DFT results

monoclinic Ti<sub>2</sub>O<sub>3</sub> (C2/c) was studied in r²SCAN+U, where its net magnetic moment μ equals 0.00 μB/atom. C14 Mn<sub>2</sub>Ti was studied in GGA-PBE, where its net magnetic moment μ equals 0.00 μB/atom. Within r²SCAN, cubic AlAg<sub>6</sub>Ba<sub>12</sub> (Im-3) is found to have a net magnetic moment μ of 0.02 μB/atom. orthorhombic LaCaB (Cmcm) was studied in r²SCAN, where its net magnetic moment μ equals 0.00 μB/atom. Ca3CoFeO6 (R-3c) was studied in r²SCAN+U, where its net magnetic moment μ equals 0.00 μB/atom. Sr6PtAs2N (P21/c) was studied in r²SCAN+rVV10, where its net magnetic moment μ equals 0.00 μB/atom. monoclinic Ca<sub>6</sub>SiN<sub>2</sub> (C2/m) was studied in r²SCAN+rVV10, where its net magnetic moment μ equals 0.00 μB/atom. Within r²SCAN, rhombohedral Ba<sub>7</sub>BiB<sub>6</sub>O<sub>18</sub> (R-3) is found to have a net magnetic moment μ of 0.00 μB/atom. orthorhombic Y<sub>7</sub>AsP<sub>5</sub> (Cmcm) was studied in r²SCAN, where its net magnetic moment μ equals 0.00 μB/atom. Within r²SCAN, PdTaF6 (I4/mmm) is found to have a net magnetic moment μ of 0.00 μB/atom. Within r²SCAN+U, monoclinic PtCuNaO<sub>4</sub> (C2/m) is found to have a net magnetic moment μ of 0.00 μB/atom. Within r²SCAN, cubic AgYbFr<sub>2</sub>F<sub>6</sub> (Fm-3m) is found to have a net magnetic moment μ of 0.10 μB/atom.